Calculated properties

According to r2SCAN, orthorhombic IrCrO4 (Cmmm, no. 65) has a density of states within about 0.4 eV of the Fermi energy of 0.319 states/eV per atom, a near-EF spin polarization of 20.01 %, a highest zone-center phonon frequency of the computed cell of 734.9 cm-1 and a largest on-site spin moment of 2.158 Bohr magnetons.
At the PBEsol level, tetragonal NiPdIn4 (P4/mmm, no. 123) (remark: doubtful) shows a density of states within about 0.4 eV of the Fermi energy of 0.379 states/eV per atom.
According to LDA, monoclinic V2Pd (C2/m, no. 12) has a density of states within about 0.4 eV of the Fermi energy of 1.062 states/eV per atom.
According to r2SCAN, monoclinic Ga2Al3O8 (C2/m, no. 12) (-1% equibiaxial strain in (010)) has a density of states within about 0.4 eV of the Fermi energy of 0.367 states/eV per atom, an E_strained − E_unstrained of 2.221 meV per atom and an average in-plane normal stress (+ tensile, − compressive) of -3.816 GPa.
According to r2SCAN, SrSi2 (P-3m1) has a density of states within about 0.4 eV of the Fermi energy of 0.187 states/eV per atom, a G_VRH of 39.07 GPa, a Young's modulus E in the Hill approximation of 96.38 GPa, a single-crystal elastic constant C11 of 137.9 GPa, a single-crystal elastic constant C12 of 46.88 GPa and a single-crystal elastic constant C13 of 31.30 GPa.
At the WC level, tetragonal Ti2MnTl (P4/mmm, no. 123) shows a density of states within about 0.4 eV of the Fermi energy of 0.681 states/eV per atom.
According to r2SCAN, orthorhombic BaLaPd6Au4 (Immm, no. 71) has a density of states within about 0.4 eV of the Fermi energy of 0.416 states/eV per atom, a G_VRH of 46.37 GPa, a Young's modulus E in the Hill approximation of 123.1 GPa, a VRH Poisson's ratio of 0.327, a speed of sound (longitudinal, polycrystalline) of 3.913 km s⁻¹ and a polycrystalline transverse sound velocity of 1.982 km s⁻¹.
At the PBEsol level, tetragonal AgPd (P4/nmm, no. 129) (2:2 superlattice) shows a density of states within about 0.4 eV of the Fermi energy of 0.773 states/eV per atom, a directionally averaged bare plasma frequency of 6.136 eV, a basal-plane Drude plasma energy ħω_p of 6.361 eV, an intraband plasma frequency ωp (E ∥ c) of 5.658 eV, a ρ0λ averaged over transport directions of 9.286 10⁻¹⁶ Ω m² and a basal-plane ρλ of 8.212 10⁻¹⁶ Ω m².
According to PBEsol, triclinic Ta5W (P-1, no. 2) has a density of states within about 0.4 eV of the Fermi energy of 1.111 states/eV per atom and a highest zone-center phonon frequency of the computed cell of 175.4 cm-1.
According to vdW-DF-C09, Mo2CuAl9 (P312) has a density of states within about 0.4 eV of the Fermi energy of 0.476 states/eV per atom.
According to HSE06, Ni5PtCu4Ga2 (C2/m) (remark: doubtful: it relaxed to a cell whose proportions differ from the given one's by over 8%) has a density of states within about 0.4 eV of the Fermi energy of 0.288 states/eV per atom and a formation energy referenced to the Cmmm phases of Ni3Cu2Ga and Pt3Cu2Ga of 17.62 meV per atom.
According to HSE06, tetragonal Sr2CoPdN (P4/mmm, no. 123) has a density of states within about 0.4 eV of the Fermi energy of 0.303 states/eV per atom.
According to optB88-vdW, monoclinic Ti5In (P2/m, no. 10) has a density of states within about 0.4 eV of the Fermi energy of 1.378 states/eV per atom.
At the HSE06 level, orthorhombic MnOs2Al3 (Cmmm, no. 65) (with the lattice vectors of MnFe2Al3) shows a density of states within about 0.4 eV of the Fermi energy of 0.362 states/eV per atom and a largest on-site spin moment of 3.749 Bohr magnetons.
At the LDA level, orthorhombic TaPdSi (Pnma, no. 62) shows a density of states within about 0.4 eV of the Fermi energy of 0.524 states/eV per atom.
According to LDA, orthorhombic Ti2ZnN (Cmcm, no. 63) has a density of states within about 0.4 eV of the Fermi energy of 0.565 states/eV per atom.